First-principles data

Compound & Space group & System & Method & Remark & Result \\
\hline
zinc-blende ZnS & F-43m & vacancy of S, charge -2, atom: S with 4 Zn at 2.32 to 2.73 Å, 3.6 Å from the defect & r2SCAN & the vacancy's electrons may be shared out unevenly & S Bader charge q (ground state) -0.95 e; change in S Bader charge relative to the perfect crystal -0.01 e \\
2H-MoS2 & P63/mmc & F on S's site next to Ta on Mo's site, 2H polytype, at the measured lattice, charge 0 & r2SCAN & - & Q_S (Bader, single atom at r = 2.4 Å from the defect centre) -0.72 e; average Bader charge of 2 Mo atoms 2.5 Å from the defect center 1.27 e; average Bader charge of 2 S atoms 2.6 Å from the defect center -0.72 e; average Bader charge of 2 S atoms 3.3 Å from the defect center -0.71 e; Q_Mo (Bader, single atom at r = 3.3 Å from the defect centre) 1.23 e; Q_Mo (Bader, single atom at r = 3.4 Å from the defect centre) 1.23 e \\